Computed values

Formula  Symmetry  Theory  Remark  E$_{mix}$ (ref. Sc$_{3}$BSn and Sc$_{3}$CSn, both Pm-3m) [meV atom⁻¹]
Sc$_{6}$BCSn$_{2}$  Fm-3m  LAK  doubtful: it includes the strain energy of another functional's geometry  -9.550